Crystal  Symmetry  Functional  Result
Ba2Mn2Bi2O  P6_3/mmc  r2SCAN+rVV10  mh* (ab plane) 0.47 m_0; c-axis hole mass mh,c 4.9 m_0
CaNiPt3O8  R-3m  r2SCAN+U  mh* (ab plane) 3.7 m_0; c-axis hole mass mh,c 6.8 m_0
Li2B2S5  Cmcm  r2SCAN  c-axis hole mass mh,c 0.81 m_0; a-axis hole mass mh,a 7.9 m_0; effective hole mass parallel to b 23 m_0
C4H4BrCu3N6  P-1  r2SCAN+rVV10  hole effective mass at 13° from [110] 16 m_0; hole effective mass at 10° from [1−10] 19 m_0
Fr2CaBr4  I4/mmm  r2SCAN+rVV10  mh* (ab plane) 9.7 m_0; c-axis hole mass mh,c 4.8 m_0
C22H22Cl2CuN2O8S2  P-1  r2SCAN+rVV10  hole band mass in a direction inclined at 6° to [100] 34 m_0
C8H9CuN5O3S  P-1  r2SCAN+rVV10  hole effective mass at 12° from [110] 1.4 m_0; hole effective mass at 19° from [1−10] 2.6 m_0
Li2PoO3  Cmme  r2SCAN+rVV10  a-axis hole mass mh,a 0.88 m_0; c-axis hole mass mh,c 4.1 m_0; effective hole mass parallel to b 8.1 m_0